| Formula | Space group | Method | Result |
|---|---|---|---|
| Mo7Si3 | P1 | DFT (r2SCAN) | energy of formation -0.30 eV per atom |
| Ba3MgMn6Cu2As6Te2 | Imm2 | DFT (r2SCAN) | energy of formation -0.85 eV per atom |
| monoclinic AlN5Zr3 | C2/m | DFT (r2SCAN) | energy of formation -1.73 eV per atom |
| orthorhombic As2RhRu | Pmn2_1 | DFT (PBEsol) | shear modulus 80 GPa; Young's modulus 210 GPa |
| triclinic BiIr5 | P-1 | DFT (r2SCAN) | net moment 0.00 μB per atom |
| orthorhombic Mn2O5Si | Pnnm | r2SCAN+U | density 3.72 g/cm³ |
| hexagonal PdSn | P6_3/mmc | DFT (r2SCAN) | density 9.29 g/cm³; cohesive energy 4.17 eV/atom; states at Fermi level 0.446 per eV per atom |
| orthorhombic MgRu2Te5 | Pmn2_1 | r2SCAN+rVV10 | energy of formation -0.46 eV per atom |